Calculated properties

Task: estimate the r2SCAN result for an O atom (bonded to 2 In and 2 Zn; 2.83 Å from the defect) at interstitial H (charge -1; as H on metal; nearest metals Zn at 1.7 Å, Zn at 1.8 Å, Zn at 2.9 Å, Zn at 2.9 Å and In at 3.1 Å) in amorphous mixed oxide of indium, gallium and zinc in the atomic proportions 5:1:6 (remark: such values missed their lab check; a learned potential made the glass; usually not the lowest form at this charge).
Answer: ¹⁷O quadrupole coupling constant (C_Q) -3.71 MHz and electric field gradient asymmetry parameter 0.41

Task: estimate the LAK on r2SCAN geometries result for an O atom (neighbours Ga at 1.85 Å (which has 4 O), Ga at 1.88 Å (4 O), Ga at 1.97 Å (5 O); 2.89 Å from the defect) at interstitial H (charge -1; as H on metal; nearest metals Ga at 1.7 Å, In at 1.9 Å, Ga at 3.0 Å, Ga at 3.3 Å and In at 3.3 Å) in amorphous In-Ga oxide (In:Ga = 1:2) (remark: such values missed their lab check; a learned potential made the glass; usually not the lowest form at this charge).
Answer: ¹⁷O quadrupole coupling constant (C_Q) 5.34 MHz and electric field gradient asymmetry parameter 0.63

Q: What does r2SCAN give for an O atom (bonded to 3 In and 1 Zn at 2.11 to 2.27 Å) in In-Zn-O in the amorphous phase (In:Zn at. ratio 2:1) (non-defective cell, melt-quench realization 5) (remark: such values missed their lab check; a learned potential made the glass)?
A: The ¹⁷O quadrupole coupling constant (C_Q) is 3.37 MHz and the electric field gradient asymmetry parameter is 0.46.

Task: estimate the HSE06 on r2SCAN geometries result for an O atom (bonded to 3 In at 2.06 to 2.13 Å) in In-Ga-O in the amorphous phase (In:Ga at. ratio 2:1) (non-defective cell, melt-quench realization 3) (remark: such values missed their lab check; a learned potential made the glass).
Answer: ¹⁷O quadrupole coupling constant (C_Q) 5.12 MHz